Computed values

| Crystal | Space group | Method | Net magnetic moment [μB per atom] |
|---|---|---|---|
| tetragonal CeAgCuGe$_{2}$ | I$\bar{4}$m2 | DFT-PBEsol | 0.1 |